Computed values

Formula, Symmetry, System, Functional, Remark, Result
gaseous CoOF, -, name: fluorooxocobalt, ωB97M-V//ωB97X-D3(BJ), not checked against measurements; a ground state's spin is unsure; spin-contaminated, AIE 11.42 eV
indium gallium zinc oxide, P2/m, "antisite Zn on the Ga sublattice, with its cations ordered, net spin 1 μB at charge 0 and 0 μB at charge -1", DD-r²SCAN, such values missed their lab check, "Franck–Condon shift dFC in charge state 0, from the geometry of charge state -1 0.90 eV; Huang–Rhys factor in charge state 0, starting from the geometry of charge state -1 27; effective phonon energy ħΩ in charge state 0, along the 0/-1 configuration coordinate 27 meV; Franck–Condon shift dFC in charge state -1, from the geometry of charge state 0 1.22 eV; Huang–Rhys factor in charge state -1, starting from the geometry of charge state 0 34; effective phonon energy ħΩ in charge state -1, along the 0/-1 configuration coordinate 32 meV"
Ga2Au2Sr, P4/nmm, r2SCAN structure, HSE06 + Boltzmann transport with a constant relaxation time, the same calculation in r2SCAN missed its lab check on Hall coefficients for a constant mean free path; the mean Hall coefficient's sign depends on the scattering that is assumed; so anisotropic that a polycrystal's value can lie far from the mean, "ordinary RH at 295 K (H ∥ a, low-field limit, negative if electron-like) 0.120 ×10⁻¹⁰ m³/C; weak-field ordinary Hall constant at 295 K for a c-axis field (positive if hole-like) -0.794 ×10⁻¹⁰ m³/C; orientationally averaged weak-field ordinary Hall coefficient at 295 K -0.184 ×10⁻¹⁰ m³/C"
α-germanium(II) telluride, R3m, "substitutional Fe impurity at the Ge site, with the pure elements as reservoirs", r²SCAN+rVV10 with HSE06 band edges, not checked against measurements, E_form (EF at midgap) 0.61 eV; lowest-formation-energy charge state at midgap 0.00 e
Sn3AlZr5, P6_3/mcm, r2SCAN structure, LAK, -, Fermi velocity averaged over the Fermi surface 3.51 ×10⁵ m/s
unimolecular decomposition of SrBr2(g) to SrBr(g) and Br(g), -, -, ωB97M-V//ωB97X-D3(BJ), not checked against measurements, BDE(0 K) 4.33 eV
bare C54-TiSi2(001), -, "reaction RuCpEt(CO)2 → C9H9O2Ru* + H* (by C-H scission; RuCpEt(CO)2 = dicarbonyl(cyclopentadienyl)(ethyl)ruthenium), 1.57 nm² cell, gas at 10 Pa", transition-state theory on rev-vdW-DF2//r²SCAN+rVV10, this method missed its lab check on sticking probabilities; assumes that the H is carried off; includes a rearrangement of the surface; the adsorbed molecule has a nearly broken bond; the product is barely a minimum; the slab has a lower form; with estimated vibrations, "log10(r_net / s⁻¹) per site at 150 °C, competing reactions neglected 4.1; log10(r_net / s⁻¹) per site at 250 °C, competing reactions neglected 4.2; log10(r_net / s⁻¹) per site at 350 °C, competing reactions neglected 4.1; log10(r_net / s⁻¹) per site at 450 °C, competing reactions neglected 4.1"
alpha-quartz silicon(IV) oxide, P3_221, "substitutional Mg impurity at the Si site, charge -1, spin 1/2, about C1 symmetry, nucleus: Si with 4 O at 1.60 to 1.62 Å, 3.5 Å from the atom with the most spin", HSE06, "HSE06, which gave the structure, may spread the hole too far; the isotropic part lacks core polarization", weakest principal silicon-29 hyperfine coupling 1.13 MHz; ²⁹Si hyperfine parameter A2 (principal values ordered by magnitude) 2.19 MHz; ²⁹Si A-tensor eigenvalue of greatest magnitude 2.31 MHz